Calculated properties

Formula  Case  Theory  Remark  lg θeq for molecular adsorption at 250 °C, with no reactions considered
OH-terminated amorphous SiO2 (4.1 OH nm⁻²)  bis(ethylcyclopentadienyl)ruthenium adsorbed on a full inhibitor layer of (tert-butyl)(dimethylamino)dimethylsilane (bound by SiMe2(tBu)(NMe2) + H* → SiC6H15* + C2H7N; 2.1 per nm²), less one molecule per cell,, at a gas pressure of 10 Pa, in a 1.45 nm² simulation cell  transition-state theory on ωB97M-V//r2SCAN+rVV10  not checked against measurements; one patch of a glass that a learned potential made; the slab has a lower form; with estimated vibrations  -5.0
amorphous HfO2 with 6.7 OH per nm²  tris(methylcyclopentadienyl)yttrium adsorbed on a full inhibitor layer of (dimethylamino)trimethylsilane (bound by SiMe3(NMe2) + H* → SiC3H9* + C2H7N; 2.5 per nm²), 1.19 nm² cell, gas at 10 Pa  transition-state theory on ωB97M-V//r2SCAN+rVV10  not checked against measurements; one patch of a glass that a learned potential made; with estimated vibrations  -4.8
bare W(110)  HfI4 adsorbed on a full inhibitor layer of butanethiol (bound by BuSH → C4H9S* + ½ H2; 6.1 per nm²), 1.48 nm² cell, gas at 10 Pa  transition-state theory on optB88-vdW//r2SCAN+rVV10  not checked against measurements; with estimated vibrations  -9.3
pristine Cu(111)  bis(ethylcyclopentadienyl)ruthenium adsorbed on a full inhibitor layer of 1,2-ethanedithiol (bound by ethanedithiol → C2H5S2* + ½ H2; 6.1 per nm²), less one molecule per cell,, at a gas pressure of 10 Pa, in a 1.48 nm² simulation cell  transition-state theory on optB88-vdW//r2SCAN+rVV10  not checked against measurements; the reference layer relaxed to a lower form; with estimated vibrations  -5.1
pristine TiN(100)  RuO4 adsorbed on a full inhibitor layer of methanesulfonic acid (bound by MeSO3H → CH3SO3* + ½ H2; 5.6 per nm²), less one molecule per cell,, at a gas pressure of 10 Pa, in a 1.78 nm² simulation cell  transition-state theory on rev-vdW-DF2//r2SCAN+rVV10  not checked against measurements; with estimated vibrations  0.0